{"formula": "HfMoN2", "sg": "P-3m1", "case": "+1.5% equibiaxial strain in (0001)", "xc": "PET-OMat-S (machine-learned potential)", "strain-induced change in total energy [meV per atom]": 5.214, "average in-plane stress (σxx + σyy)/2 (tensile > 0) [GPa]": 4.932}
{"formula": "CeAlGe", "sg": "I41md", "case": "-3% uniaxial deformation along [100]", "xc": "SevenNet-l3i5 (machine-learned potential)", "strain-induced change in total energy [meV per atom]": 4.566, "uniaxial stress (tension positive) [GPa]": -2.160}
{"formula": "BST50 (BaSrTi2O6)", "sg": "I4mm", "case": "+2% uniaxial deformation along [100]", "xc": "PET-OMAD-S+D3(BJ) (machine-learned potential)", "remark": "doubtful", "strain-induced change in total energy [meV per atom]": 4.061, "uniaxial stress (tension positive) [GPa]": 5.522}
{"formula": "2H-gallium antimonide", "case": "-1.5% uniaxial deformation along [11-20], cell otherwise fixed", "xc": "PW91", "strain-induced change in total energy [meV per atom]": 1.858, "uniaxial stress (tension positive) [GPa]": -1.381}
{"formula": "YGa3O6", "sg": "R3", "case": "-2% equibiaxial strain in (0001)", "xc": "GFN1-xTB (tight binding)", "strain-induced change in total energy [meV per atom]": 6.882, "average in-plane stress (σxx + σyy)/2 (tensile > 0) [GPa]": -5.775}
{"formula": "Ge4Si3", "sg": "R3m", "case": "-1.2% biaxial strain in the (0001) plane", "xc": "PET-MAD-S 1.6 (machine-learned potential)", "strain-induced change in total energy [meV per atom]": 3.484, "average in-plane stress (σxx + σyy)/2 (tensile > 0) [GPa]": -2.178}
{"formula": "Ag2Cd", "sg": "Immm", "case": "-1.2% equibiaxial strain in (001)", "xc": "PET-OMat-S (machine-learned potential)", "strain-induced change in total energy [meV per atom]": 1.924, "average in-plane stress (σxx + σyy)/2 (tensile > 0) [GPa]": -1.382}
{"formula": "YSi2NbO8", "sg": "I-4", "case": "under biaxial strain of -3.6% in the (001) plane, other dimensions fixed", "xc": "GGA-PBE", "strain-induced change in total energy [meV per atom]": 50.72, "average in-plane stress (σxx + σyy)/2 (tensile > 0) [GPa]": -23.50}
{"formula": "HfNb4C5", "sg": "R-3m", "case": "+1.2% equibiaxial strain in (0001)", "xc": "r2SCAN+rVV10", "strain-induced change in total energy [meV per atom]": 5.962, "average in-plane stress (σxx + σyy)/2 (tensile > 0) [GPa]": 7.162}
{"formula": "hexagonal GeSb2Te4", "sg": "R-3m", "case": "+3.6% shear strain between [11-20] and [1-100]", "xc": "PET-OMAD-S (machine-learned potential)", "strain-induced change in total energy [meV per atom]": 1.929, "stress in shear [GPa]": 0.601}
{"formula": "TiMo3N2", "sg": "Imm2", "case": "under +0.75% shear between [010] and [100]", "xc": "PET-MAD-S 1.6 (machine-learned potential)", "strain-induced change in total energy [meV per atom]": 0.266, "stress in shear [GPa]": 0.962}
{"formula": "NiAs-type chromium antimonide", "case": "+1% uniaxial deformation along [11-20]", "xc": "PET-OMat-S (machine-learned potential)", "strain-induced change in total energy [meV per atom]": 0.519, "uniaxial stress (tension positive) [GPa]": 0.805}
{"formula": "Al2NP", "sg": "P3m1", "case": "+1.5% equibiaxial strain in (0001)", "xc": "SevenNet-l3i5 (machine-learned potential)", "strain-induced change in total energy [meV per atom]": 3.930, "average in-plane stress (σxx + σyy)/2 (tensile > 0) [GPa]": 2.764}
{"formula": "strontium magnesium niobate (Sr3MgNb2O9)", "sg": "P-3m1", "case": "+1% uniaxial deformation along [11-20]", "xc": "RPBE", "remark": "doubtful: it includes the strain energy of another functional's geometry", "strain-induced change in total energy [meV per atom]": -1.731}
{"formula": "Bi3Se4", "sg": "R-3m", "case": "-0.8% uniaxial strain along [11-20]", "xc": "GFN1-xTB (tight binding)", "strain-induced change in total energy [meV per atom]": -1.362, "uniaxial stress (tension positive) [GPa]": 1.190}
{"formula": "willemite-II Si3N4", "sg": "I-43d", "case": "-1% uniaxial strain along [111]", "xc": "GFN1-xTB (tight binding)", "strain-induced change in total energy [meV per atom]": 1.066, "uniaxial stress (tension positive) [GPa]": -3.301}